Simulation summary

Crystal & System & Functional & Remark & Initial-state oxygen 1s core-electron binding energy minus its mean value in the film without defects [eV] & Change in the atom's initial-state O 1s binding energy on introducing the defect [eV] \\
\hline
amorphous Ga-Zn mixed oxide with a molar Ga-to-Zn ratio of 1:1 & O atom (bonded to 2 Ga and 1 Zn; 3.17 Å from the defect) at an O vacancy holding two H (charge 0; as two H on metals; the missing O was bonded to 2 Ga and 1 Zn; nearest metals Ga at 1.8 Å, Zn at 2.0 Å, Zn at 3.0 Å, Zn at 3.1 Å and Ga at 3.2 Å) & DFT-r2SCAN & not checked against measurements; a learned potential made the glass; includes a lasting rearrangement of the glass; with the core hole its sign may differ & 0.16 & -0.05 \\